At the r²SCAN level, Ga4B2P4SbAs (space group C222) shows a mean electron effective mass of 0.31 m_e.
According to HSE, barium incorporated on the strontium sublattice (site 1 of 3) in Au3Sr7 (space group P63mc) (3.57% Ba substitution) has a density of states within about 0.4 eV of the Fermi level of 0.661 states/eV per atom.
At the HSE level, tungsten incorporated on the scandium sublattice in Sn2Al3RuSc3 (space group P-62m) (on 1 of 9 sublattice sites) shows a substitution energy of 3.6 eV.
At the TASK level, the (11-20) facet of PdSrSb (space group P-6m2) (thickness t = 4.5 Å) shows a work function of 3.8 eV.
According to GGA-PBEsol, a neutral Pd vacancy in Sr2PdAg (space group P21/m) (32-atom cell, from the pure elements) has a formation energy of 1.2 eV.
According to GGA-PBEsol, Ga2InAsSb2 (space group Cm) has a shear modulus (Hill average) of 28.83 GPa, a Young's modulus (Hill average) of 73.37 GPa, a Poisson's ratio (Hill average) of 0.272, a Vickers hardness (empirical estimate) of 4.354 GPa, a longitudinal speed of sound in a polycrystal of 4.059 km/s and a transverse speed of sound in a polycrystal of 2.271 km/s.
At the HSE level, ruthenium incorporated on the niobium sublattice in VNbO5 (space group Pnma) (on 1 of 4 sublattice sites) shows a calculated widest gap near the Fermi level of 1.721 eV, a calculated gap between filled and empty levels of 1.721 eV, a net spin moment of the cell of 3 μB and a largest spin moment on one atom of 1.675 μB.
At the GGA-PBEsol level, a film with its surfaces parallel to the (100) planes of ordered Mn2Ga0.5Al0.5 (film thickness ca. 8 Å, Miller indices {110} referred to the underlying tetragonal lattice) (remark: doubtful) shows a work function of 4.9 eV.
According to r2SCAN+rVV10, nickel incorporated on the silicon sublattice in CdI2-type SiS2 (on 1 of 9 sublattice sites) has a substitution energy of 0.6 eV.
At the r²SCAN level, a neutral vacancy on the antimony sublattice (next to 1 Ga and 3 In) in ordered In0.8Ga0.2As0.6Sb0.4 (space group Cm) (simulation box of 30 atoms) shows a mean outward shift of the defect site's first shell of neighbours of -0.329 Å and a largest shift of a host atom of 0.570 Å.
According to BEEF-vdW, NiPd4Co5 (space group P3m1) (remark: doubtful: it includes the strain energy of another functional's geometry) has a formation energy of 0.1 eV/atom.
According to GGA-PBEsol, MgGe2O5 (space group C2/c) has a formation energy of -2.0 eV/atom.
At the GGA-PBEsol level, the (001) facet of SnGaMn (space group I4/mmm) (thickness t = 6.1 Å) shows a work function of 4.7 eV.
According to PET-OMat-S (machine-learned potential), Zn6Pd3La2 (space group P-62m) has a volume of 20 Å³/atom.
At the GGA-PBEsol level, RhPdGa (space group I4mm) shows a bulk modulus of 201 GPa.
According to LDA, L12 Rh3Ta has a density of states within about 0.4 eV of the Fermi level of 0.636 states/eV per atom.
According to HSE, Sn substituting for Sb (site 3 of 3) in Mo2Sb3 (space group C2/m) (1 in 18) (remark: doubtful: the average over energy may be far from the value at the Fermi level itself, and can even change the other way) has a density of states within about 0.4 eV of the Fermi level of 0.321 states/eV per atom.
According to AM05, Cs2Rb4Au6SbAs3 (space group Pm) has a formation energy of -0.4 eV/atom.
At the GGA-PBEsol level, the (010) facet of ordered Cd0.75Hg0.25Se0.25Te0.75 (space group Cm) (thickness t = 11.3 Å) shows a surface energy of 0.2 J/m2.
According to r²SCAN, a film with its surfaces parallel to the (001) planes of Al2CoY (~14 Å thick, outermost Al replaced by Ge) has a work function of 4.3 eV.
According to rev-vdW-DF2, Cd substituting for Al in B2 CoAl (space group Pm-3m) (1 in 16) (remark: doubtful: it includes the strain energy of another functional's geometry) has a substitution energy of 2.5 eV.
At the r2SCAN+SOC level, a neutral vacancy on the tellurium sublattice in Y3AsTe2 (space group P-3m1) (54-atom cell, μ_i = μ_i(pure element)) (remark: doubtful: it includes the strain energy of another functional's geometry) shows a formation energy of 3.7 eV.
According to r²SCAN, CsClF6 (space group R-3) has a volume of 17 Å³/atom.
According to GGA-PBEsol, HgAg2GeSe3Te (space group Cm) has a shear modulus (Hill average) of 14.22 GPa, a Young's modulus (Hill average) of 38.70 GPa, a Poisson's ratio (Hill average) of 0.361, a longitudinal speed of sound in a polycrystal of 3.160 km/s, a transverse speed of sound in a polycrystal of 1.473 km/s and an elastic Debye temperature of 164.5 K.
According to r2SCAN+rVV10, tin incorporated on the nickel sublattice (site 1 of 2) in IrNi2MgO6 (space group R3) (on 1 of 8 sublattice sites) (remark: doubtful: it includes the strain energy of another functional's geometry) has a substitution energy of -1.8 eV.
At the r²SCAN level, ordered W0.75Mo0.25 (space group I4/mmm) shows a lattice constant a of 4.474 Å, a lattice constant c of 12.67 Å, a density of 16.96 g/cm³, a mean distance to the nearest neighbour of 2.740 Å and a shortest distance between two atoms of 2.740 Å.
According to vdW-DF-cx, Y4Co4InGa (space group C2) has a density of states within about 0.4 eV of the Fermi level of 0.881 states/eV per atom, a spin polarisation near the Fermi level of -8.04 % and a largest spin moment on one atom of 0.375 μB.
At the HSE level, Rh2SmGe2 (space group I4/mmm) shows a calculated band gap of 0.0 eV.
At the HSE level, CoSi (space group C2/m) (remark: doubtful: it includes the strain energy of another functional's geometry) shows a formation energy of -0.2 eV/atom. When CoSi (P213) is measured, the formation enthalpy is -100.4 kJ/mol (298 K).
According to r²SCAN, Sn4Ga3MgSr2 (space group C222) has a lattice constant a of 6.888 Å, a lattice constant b of 7.211 Å and a lattice constant c of 10.80 Å.
At the r2SCAN+SOC level, a sheet of TaMo4S10 (space group Cm) (2 layers) shows a density of states within about 0.2 eV of the Fermi level of 0.213 states/eV per atom.
According to PBEsol+U, CoUPbBaO6 (space group F-43m) has a largest spin moment on one atom of 2.613 μB.